DFT results

Compound, Space group, Theory, Formation energy [eV per atom]
Ag2Al2SeS3, C2, HSE06, -0.9